wurtzite cadmium selenide [P63mc] by DFT-PBE (remark: without LO-TO splitting) -> highest-frequency Γ mode without LO–TO splitting 175 cm⁻¹
tetragonal zirconium silicon telluride [P4/nmm], +0.5% biaxial strain in the (100) plane by PET-OMat-S+D3(BJ) (machine-learned potential) (remark: without LO-TO splitting) -> highest-frequency Γ mode without LO–TO splitting 345 cm⁻¹
rocksalt silver fluoride, +2.4% uniaxial strain along [001], other dimensions held by optB88-vdW (remark: doubtful; without LO-TO splitting) -> highest-frequency Γ mode without LO–TO splitting 165 cm⁻¹ [observed: unstrained AgF (Fm-3m): zone-centre TO phonon 176 cm⁻¹ (low temperature)]
cubic ThPb3 [Pm-3m] by DFT-PBEsol (remark: without LO-TO splitting) -> highest-frequency Γ mode without LO–TO splitting 110 cm⁻¹
orthorhombic BC2P [P2221] by MACE-MPA-0 (machine-learned potential) (remark: without LO-TO splitting) -> highest-frequency Γ mode without LO–TO splitting 647 cm⁻¹
rhombohedral GeSb2S2Te2 [R3m], +3% biaxial strain in the (0001) plane, other dimensions held by rVV10 (remark: without LO-TO splitting) -> highest-frequency Γ mode without LO–TO splitting 204 cm⁻¹
rhombohedral ScY2InO6 [R3] by MACE-MPA-0 (machine-learned potential) (remark: without LO-TO splitting) -> highest-frequency Γ mode without LO–TO splitting 577 cm⁻¹
cubic chromium monocarbide [Fm-3m] by DFT (LDA) (remark: without LO-TO splitting) -> highest-frequency Γ mode without LO–TO splitting 491 cm⁻¹